{"formula": "KMg4Sb3", "sg": "P4/mmm", "case": "Cu substituting for Mg, 1 in 16", "xc": "DFT-LDA", "remark": "doubtful", "total magnetization of the cell [Bohr magnetons]": 0.152, "largest local spin magnetic moment μ_spin [Bohr magnetons]": 0.049}
{"formula": "Ga7As2Sb5", "sg": "Cm", "case": "neutral Sb-on-Ga antisite (site 6 of 7), 42-atom cell", "xc": "MS-PBEl", "remark": "doubtful", "total magnetization of the cell [Bohr magnetons]": 0.125, "largest local spin magnetic moment μ_spin [Bohr magnetons]": 0.019}
{"formula": "Sc3In2GaN6", "sg": "Amm2, orthorhombic", "case": "neutral Sc vacancy (site 3 of 3), periodic cell with 24 atoms", "xc": "r²SCAN", "remark": "doubtful: the moment doesn't fit the electron count, so bands are partly filled on this k-mesh", "total magnetization of the cell [Bohr magnetons]": 2.892, "largest local spin magnetic moment μ_spin [Bohr magnetons]": 0.622}
{"formula": "U3Pd3Sb4", "sg": "I-43d, cubic", "case": "Sn substituting for Sb, on 1 of 16 sublattice sites", "xc": "GGA-PBEsol", "total magnetization of the cell [Bohr magnetons]": 23, "largest local spin magnetic moment μ_spin [Bohr magnetons]": 1.901}
{"formula": "MgCd3S3Se", "sg": "P3m1, trigonal", "case": "neutral Cd vacancy (site 3 of 3), periodic cell with 32 atoms", "xc": "r2SCAN+D3(BJ)", "remark": "doubtful", "total magnetization of the cell [Bohr magnetons]": 0.111, "largest local spin magnetic moment μ_spin [Bohr magnetons]": 0.042}
{"formula": "Ca2AgO6I", "sg": "R3, rhombohedral", "case": "Pd substituting for Ag, on 1 of 4 sublattice sites", "xc": "EV93", "total magnetization of the cell [Bohr magnetons]": 0.999, "largest local spin magnetic moment μ_spin [Bohr magnetons]": 0.736}
{"formula": "gold(III) oxide chloride (AuOCl)", "sg": "R-3, rhombohedral", "case": "H substituting for O, on 1 of 12 sublattice sites", "xc": "N12", "total magnetization of the cell [Bohr magnetons]": 1, "largest local spin magnetic moment μ_spin [Bohr magnetons]": 0.219}
{"formula": "HP3-silicon(IV) sulfide", "case": "Sb substituting for Si, on 1 of 8 sublattice sites", "xc": "DD-r2SCANH", "remark": "doubtful", "total magnetization of the cell [Bohr magnetons]": 0.500, "largest local spin magnetic moment μ_spin [Bohr magnetons]": 0.070}
{"formula": "InCrGaF6", "sg": "C2, monoclinic", "case": "neutral H interstitial defect, periodic cell with 27 atoms", "xc": "r2SCAN+rVV10", "total magnetization of the cell [Bohr magnetons]": 11, "largest local spin magnetic moment μ_spin [Bohr magnetons]": 3.268}
{"formula": "Ga2Te5", "sg": "I4/m", "case": "V substituting for Te (3-fold site), 1 in 20", "xc": "r²SCAN", "remark": "doubtful: the cell isn't fully relaxed", "total magnetization of the cell [Bohr magnetons]": 3, "largest local spin magnetic moment μ_spin [Bohr magnetons]": 2.478}
{"formula": "Al2B2P3Sb", "sg": "R3m", "case": "neutral P vacancy (site 3 of 3), 32-atom cell", "xc": "PBEsol+SOC", "total magnetization of the cell [Bohr magnetons]": 0.900, "largest local spin magnetic moment μ_spin [Bohr magnetons]": 0.264, "maximum absolute m_orb over all atomic sites [Bohr magnetons]": 0.000}
{"formula": "GaAl2AsSb2", "sg": "P3m1, trigonal", "case": "S substituting for As (next to 4 Al), on 1 of 8 sublattice sites", "xc": "optB86b-vdW", "remark": "doubtful", "total magnetization of the cell [Bohr magnetons]": 0.334, "largest local spin magnetic moment μ_spin [Bohr magnetons]": 0.010}
{"formula": "MoFePt14", "sg": "P4/mmm, tetragonal", "case": "neutral Mo antisite on the Pt site (site 3 of 5), periodic cell with 32 atoms", "xc": "r2SCAN+rVV10", "remark": "doubtful", "total magnetization of the cell [Bohr magnetons]": 10.39}
{"formula": "ordered Hf0.25Zr0.75O2", "sg": "C222, orthorhombic", "case": "Y substituting for Zr (site 1 of 2), on 1 of 12 sublattice sites", "xc": "r²SCAN", "total magnetization of the cell [Bohr magnetons]": 1, "largest local spin magnetic moment μ_spin [Bohr magnetons]": 0.102}
{"formula": "Sn2Si5", "sg": "C2/m, monoclinic", "case": "Bi substituting for Si (site 2 of 5), on 1 of 30 sublattice sites", "xc": "DFT-LDA", "remark": "doubtful", "total magnetization of the cell [Bohr magnetons]": 0.131, "largest local spin magnetic moment μ_spin [Bohr magnetons]": 0.024}
{"formula": "A-type yttrium sesquioxide", "sg": "P-3m1, trigonal", "case": "H substituting for O (6-fold site), 5.56% H substitution", "xc": "r²SCAN", "remark": "doubtful", "total magnetization of the cell [Bohr magnetons]": 0.000, "largest local spin magnetic moment μ_spin [Bohr magnetons]": 0.000}
{"formula": "YSO", "sg": "Cmce, orthorhombic", "case": "neutral Cu interstitial defect, periodic cell with 36 atoms", "xc": "GGA-PBEsol", "remark": "doubtful: it relaxed to a cell whose proportions differ from the given one's by over 8%", "total magnetization of the cell [Bohr magnetons]": 0.333, "largest local spin magnetic moment μ_spin [Bohr magnetons]": 0.083}
{"formula": "CdZn5SSe5", "sg": "P3m1, trigonal", "case": "In substituting for Zn (site 1 of 5), on 1 of 15 sublattice sites", "xc": "GGA-PBEsol", "remark": "doubtful: the moment doesn't fit the electron count, so bands are partly filled on this k-mesh", "total magnetization of the cell [Bohr magnetons]": 0.875, "largest local spin magnetic moment μ_spin [Bohr magnetons]": 0.175}
{"formula": "chalcopyrite magnesium germanium diphosphide", "case": "Hf substituting for Mg, on 1 of 8 sublattice sites", "xc": "r²SCAN", "remark": "doubtful", "total magnetization of the cell [Bohr magnetons]": 1.954, "largest local spin magnetic moment μ_spin [Bohr magnetons]": 0.515}
{"formula": "cubic zinc telluride", "case": "Co substituting for Zn, on 1 of 27 sublattice sites", "xc": "r2SCAN0", "total magnetization of the cell [Bohr magnetons]": 3, "largest local spin magnetic moment μ_spin [Bohr magnetons]": 2.570}
{"formula": "dicadmium stannate (Cd2SnO4)", "sg": "Pbam, orthorhombic", "case": "Co substituting for Sn, on 1 of 4 sublattice sites", "xc": "GGA-PBEsol", "total magnetization of the cell [Bohr magnetons]": 1, "largest local spin magnetic moment μ_spin [Bohr magnetons]": 0.698}
{"formula": "paratellurite (tellurium(IV) oxide)", "case": "Fe substituting for Te, on 1 of 16 sublattice sites", "xc": "GGA-PBEsol", "total magnetization of the cell [Bohr magnetons]": 4, "largest local spin magnetic moment μ_spin [Bohr magnetons]": 2.779}
{"formula": "In5Ga3Se5S3", "sg": "P3m1, trigonal", "case": "neutral Ga vacancy (site 1 of 3), periodic cell with 48 atoms", "xc": "r²SCAN", "remark": "doubtful: the moment doesn't fit the electron count, so bands are partly filled on this k-mesh", "total magnetization of the cell [Bohr magnetons]": 0.625, "largest local spin magnetic moment μ_spin [Bohr magnetons]": 0.053}
{"formula": "CaPS3", "sg": "P21/c, monoclinic", "case": "Sb substituting for S (site 2 of 3), on 1 of 24 sublattice sites", "xc": "MS2", "total magnetization of the cell [Bohr magnetons]": 1}
{"formula": "AlPSe3", "sg": "C2/m, monoclinic", "case": "neutral Se vacancy (next to 2 Al and 1 P), periodic cell with 30 atoms", "xc": "PBEsol+SOC", "remark": "doubtful: the moment doesn't fit the electron count, so bands are partly filled on this k-mesh", "total magnetization of the cell [Bohr magnetons]": 0.999, "largest local spin magnetic moment μ_spin [Bohr magnetons]": 0.278, "maximum absolute m_orb over all atomic sites [Bohr magnetons]": 0.006}
{"formula": "Zr2TiS6", "sg": "P-3m1", "case": "neutral Ti vacancy, 36-atom cell", "xc": "r2SCAN+D3(BJ)", "remark": "doubtful: the moment doesn't fit the electron count, so bands are partly filled on this k-mesh", "total magnetization of the cell [Bohr magnetons]": 0.667, "largest local spin magnetic moment μ_spin [Bohr magnetons]": 0.127}
{"formula": "Sr3Al2Hf3O12", "sg": "R3, rhombohedral", "case": "neutral Al vacancy (site 1 of 2), periodic cell with 40 atoms", "xc": "r²SCAN", "total magnetization of the cell [Bohr magnetons]": 3, "largest local spin magnetic moment μ_spin [Bohr magnetons]": 0.695}
{"formula": "strontium dialuminate (SrAl4O7)", "sg": "C2/c, monoclinic", "case": "Ag substituting for Sr, on 1 of 4 sublattice sites", "xc": "TM", "total magnetization of the cell [Bohr magnetons]": 1, "largest local spin magnetic moment μ_spin [Bohr magnetons]": 0.439}
{"formula": "hexagonal GST147", "case": "Ti substituting for Ge, on 1 of 4 sublattice sites", "xc": "rVV10", "remark": "doubtful: the moment doesn't fit the electron count, so bands are partly filled on this k-mesh", "total magnetization of the cell [Bohr magnetons]": 1.771, "largest local spin magnetic moment μ_spin [Bohr magnetons]": 1.165}
{"formula": "La2NiO4", "sg": "Cmce", "case": "Pb substituting for La, 25% Pb", "xc": "HISS", "total magnetization of the cell [Bohr magnetons]": 3, "largest local spin magnetic moment μ_spin [Bohr magnetons]": 1.564}
{"formula": "Pb3Hf2SnO9", "sg": "P3m1", "case": "Au substituting for Pb (site 3 of 3), 1 in 9", "xc": "optPBE-vdW", "total magnetization of the cell [Bohr magnetons]": 1, "largest local spin magnetic moment μ_spin [Bohr magnetons]": 0.403}
{"formula": "nickelous chloride (NiCl2)", "sg": "P63mc, hexagonal", "case": "Al substituting for Ni, on 1 of 18 sublattice sites", "xc": "r²SCAN", "total magnetization of the cell [Bohr magnetons]": 33, "largest local spin magnetic moment μ_spin [Bohr magnetons]": 1.591}